Computed values

[DFT (LDA)] cubic Ti2WNi [Fm-3m, cubic], uniaxial ε_[001] = +1.5%, ε⊥ = 0: D(E) averaged from about 0.2 eV below to about 0.2 eV above EF = 0.494 states/eV per atom, average Fermi velocity = 3.135 10⁵ m/s, strain energy per atom = 2.965 meV per atom, longitudinal stress in uniaxial tension (+) or compression (−) = 4.648 GPa
[DFT (LDA)] Heusler TiRu2Sn: D(E) averaged from about 0.2 eV below to about 0.2 eV above EF = 0.110 states/eV per atom
[HSE12s] rhombohedral CrGeS2 [R-3m, rhombohedral] (remark: not the ground state): D(E) averaged from about 0.2 eV below to about 0.2 eV above EF = 0.167 states/eV per atom, DOS spin polarization near EF = 13.16 %, max. atomic spin moment ms = 2.972 μB
[MS1] Ti2SiC [P4/mmm], +1% uniaxial strain along [100], other dimensions held: D(E) averaged from about 0.2 eV below to about 0.2 eV above EF = 0.151 states/eV per atom, average Fermi velocity = 4.151 10⁵ m/s, strain energy per atom = 1.145 meV per atom, longitudinal stress in uniaxial tension (+) or compression (−) = 2.900 GPa
[mBEEF] orthorhombic ZrRhPtPd [Pmmm, orthorhombic]: D(E) averaged from about 0.2 eV below to about 0.2 eV above EF = 0.708 states/eV per atom, average Fermi velocity = 3.502 10⁵ m/s
[optB88-vdW] monoclinic NaO3 [P21, monoclinic]: D(E) averaged from about 0.2 eV below to about 0.2 eV above EF = 1.164 states/eV per atom
[HISS] tetragonal Mn2FeIn [P4/mmm, tetragonal] (remark: doubtful: this method may have relaxed the cell to another structure than the given one): D(E) averaged from about 0.2 eV below to about 0.2 eV above EF = 0.224 states/eV per atom, DOS spin polarization near EF = 2.43 %, max. atomic spin moment ms = 4.359 μB
[optPBE-vdW] tetragonal ordered Ta0.5Nb0.5W0.5Mo0.5 [I4/mmm, tetragonal], (001) in-plane biaxial strain of -1.5%, no out-of-plane cell relaxation: D(E) averaged from about 0.2 eV below to about 0.2 eV above EF = 0.606 states/eV per atom, strain energy per atom = 13.88 meV per atom, average of the two in-plane principal stresses (tension taken as positive) = -8.607 GPa